Computed values

| compound | space group | case | theory | work function [eV] |
|---|---|---|---|---|
| intermetallic YZnSn(10-14) | No. 194 | - | r2SCAN | 4.2 |
| Zr2Ir | I4/mcm | (101) surface | r2SCAN | 3.8 |
| intermetallic YMg2In3(131) | No. 65 | - | r2SCAN | 3.8 |
| LaNi3Ge2 (lanthanum nickel germanide) | No. 194 | (10-13) slab, spin polarization neglected | r2SCAN | 3.7 |